Within r2SCAN+rVV10, tetrakis(tert-butoxo)hafnium adsorbed on a full inhibitor layer of acetylacetone (enol) (bound by Hacac → C5H7O2* + ½ H2; 2.5 per nm²), less one molecule per cell, on bare Ru(0001) slab (1.57 nm² cell) is found to have a shortest distance from the molecule's H to the surface's Ru of 2.98 Å, a height of the precursor's Hf above the undisturbed layer's top heavy atom of 3.1 Å and a net Bader charge of the adsorbed molecule of -0.02 e.